{"formula": "bixbyite indium(III) oxide", "case": "Cu_In center, S6-symmetric In site, charge +2, no free-carrier scattering", "xc": "r2SCAN + T-matrix and Boltzmann transport", "remark": "this method missed its lab check on dopants that give free carriers; the defect's scattering is probably a little low; sensitive to a small gap between the defect's levels", "κL at 300 K with 1 × 10¹⁷ defects/cm³ [W/(m K)]": 13.4, "300 K lattice thermal conductivity at a defect density of 1E18 cm-3 [W/(m K)]": 13.4, "lattice thermal conductivity at 300 K for a defect concentration of 1 × 10¹⁹ cm⁻³ [W/(m K)]": 13.3, "lattice thermal conductivity at 300 K for a defect concentration of 1 × 10²⁰ cm⁻³ [W/(m K)]": 12.1, "phonon thermal conductivity at 300 K and a defect density of 1 × 10²¹ cm⁻³ [W/(m K)]": 7.81}
{"formula": "interstitial O in amorphous In-Ga-Zn oxide (In:Ga:Zn = 1:4:1)", "case": "at a site where it rests at charge 0 as a peroxide ion, with O bonded to Ga at 1.89 Å, In at 2.11 Å, and O bonded to Ga at 1.94 Å, Zn at 2.10 Å", "xc": "HISS", "remark": "a learned potential made the glass; not checked against measurements, and a related check on crystals missed; a single hole may be bound too weakly; one site in one model", "transition level ε(0/-) measured down from the CBM [eV]": 1.55, "transition level ε(-/2-) measured down from the CBM [eV]": 1.88, "transition level ε(0/-) measured from the VBM [eV]": 2.39, "transition level ε(-/2-) measured from the VBM [eV]": 2.06}
{"formula": "gas-phase dissociative ionization e⁻ + TeCl(NMe2) → Te(NMe2)⁺ + Cl + 2 e⁻", "xc": "CCSD(T)//ωB97X-D3(BJ)", "remark": "not checked against measurements", "thermochemical threshold Eth(0 K) [eV]": 10.08}
{"formula": "wurtzite Al0.67Sc0.33N with Ti on 4.17% of the cation sites and C on 4.17% of the anion sites", "case": "stress-free, one quasi-random Al30Sc16Ti2C2N46 cell", "xc": "HSE", "c-axis longitudinal acoustic velocity with piezoelectric stiffening [km s⁻¹]": 8.66}
{"formula": "reaction Ru(dmbd)(CO)3* → Ru(CO)3* + dmbd* on Ru(0001)", "case": "dmbd: 2,3-dimethylbutadiene", "xc": "harmonic transition-state theory on RPBE//rev-vdW-DF2", "remark": "a ligand is bound by another atom than usual; the path may rise further; only an estimate, as no saddle converged", "log10(kf/s⁻¹) at 200 °C": 1.9, "log10(kf/s⁻¹) at 300 °C": 4.0, "log10(kf/s⁻¹) at 400 °C": 5.4}
{"formula": "amorphous In-Ga-Zn oxide (In:Ga:Zn = 4:2:3)", "case": "O atom (bonded to 2 In and 1 Zn; 2.98 Å from the defect) at interstitial H (charge +1; as a hydroxyl; nearest metals Zn at 2.4 Å, In at 2.5 Å, Zn at 2.6 Å, In at 2.7 Å and Ga at 3.0 Å)", "xc": "HSE06 on r2SCAN geometries", "remark": "such values missed their lab check; a learned potential made the glass", "¹⁷O quadrupole coupling constant (C_Q) [MHz]": 4.36}
{"formula": "pristine NiAl (110) facet", "case": "surface Ni atom (bonded to 6 Al and 4 Ni, and to C of the adsorbate; 0.1 Å below the adsorbate-free surface's top heavy atom; one of 2 alike) beside intact adsorbed CH2, coverage 1.08 per nm²", "xc": "r2SCAN+rVV10", "min. Ni-Al bond distance [Å]": 2.41, "longest Ni–Al bond length [Å]": 2.53, "shortest Ni–Ni bond length [Å]": 2.64, "maximum bond distance r_max(Ni–Ni) [Å]": 2.99, "surface–adsorbate Ni–C bond length [Å]": 2.03}
{"formula": "clean Cu(111)", "case": "Cl atom (bonded to Al, and to Cu of the surface) of intact adsorbed AlMe2Cl, coverage 1.14 per nm²", "xc": "r2SCAN ΔSCF on r2SCAN+rVV10 geometries", "remark": "its lab check passed, but had no case like this", "Cl 2p3/2 XPS peak position on a Fermi-referenced binding-energy scale calibrated with one measured line [eV]": 198.48}
{"formula": "interstitial N at the coincidence interface of Al3Sc(111) with N-terminated WC-type TaN(0001)", "case": "one solute atom per 0.87 nm², matched at 1:4 surface cells, rotated by 0°, TaN strained by -1.6% and -1.6%", "xc": "GGA-PBEsol", "remark": "not checked against measurements; an idealized interface, with no sites tried inside the TaN", "segregation energy of the most favorable segregation site, with respect to an interstitial site in bulk Al3Sc (negative for binding) [eV]": -0.08}
{"formula": "the gas-phase ion-pair formation e⁻ + TaCl3(OMe) → TaCl3⁻ + OCH3⁺ (rearranged) + e⁻", "xc": "ωB97M-V//ωB97X-D3(BJ)", "remark": "not checked against measurements; a ground state's spin is unsure", "thermochemical threshold Eth(0 K) [eV]": 10.30}
{"formula": "a Ga vacancy near the interface of Al2O3 on GaN(0001)", "case": "6.1 Å into the GaN from interface 1, the Ga face, (0001), of GaN against Al2O3, at a site bonded to 4 N", "xc": "TASK", "remark": "one site in one model; the same calculation in HSE06 missed its lab check", "effective correlation energy U for defect charge q = -1 [eV]": 0.41, "effective correlation energy U for defect charge q = -2 [eV]": 0.41}
{"formula": "clean Ir(111)", "case": "surface Ir atom (bonded to 9 Ir, and to C of the adsorbate; 0.1 Å above the adsorbate-free surface's top heavy atom) beside intact adsorbed CF3COOH, coverage 0.98 per nm²", "xc": "r2SCAN on r2SCAN+rVV10 geometries", "initial-state Bader charge of Ir (no core hole) [e]": 0.03, "Bader atomic charge q(Ir) in the core-hole final state, hole charge counted [e]": -0.13}
{"formula": "interstitial O in amorphous In-Ga-Zn oxide (In:Ga:Zn = 3:1:1)", "case": "at a site where it rests at charge 0 as a peroxide ion, with O bonded to In at 2.19 Å, In at 2.24 Å, and O bonded to Zn at 2.05 Å, In at 2.21 Å, In at 2.22 Å", "xc": "DD-PBE0", "remark": "a learned potential made the glass; not checked against measurements, and a related check on crystals missed; a single hole may be bound too weakly; one site in one model", "transition level ε(0/-) measured down from the CBM [eV]": 0.66, "transition level ε(-/2-) measured down from the CBM [eV]": 1.20, "transition level ε(0/-) measured from the VBM [eV]": 2.35, "transition level ε(-/2-) measured from the VBM [eV]": 1.80}
{"formula": "an isolated pair of neutral Be and W atoms", "case": "lowest electronic state found, relative to the separate atoms", "xc": "scalar-relativistic LDA", "remark": "not checked against measurements; lacks spin-orbit coupling, which matters here", "interaction potential at an internuclear distance of 2.2 Å [eV]": -2.012}
{"formula": "the gas-phase dissociative ionization e⁻ + TaHCl4 → TaHCl3⁺ + Cl + 2 e⁻", "xc": "CCSD(T)//ωB97X-D3(BJ)", "remark": "not checked against measurements", "thermochemical threshold Eth(0 K) [eV]": 11.29}
{"formula": "4H-silicon carbide", "case": "Al_Si center, 4H polytype, charge 0, spin 1/2, on the hexagonal site of Si, about C1 symmetry, nucleus: Al with 4 C at 1.97 to 2.01 Å, part of the defect, 2.01 Å from the atom with the most spin", "xc": "PBEsol on HSE06 geometries", "remark": "the cell is far too small for this state; sensitive to the k-mesh", "quadrupole coupling constant CQ(²⁷Al) [MHz]": 2.92, "integrated spin magnetization in the atom's Voronoi volume [electrons]": 0.011}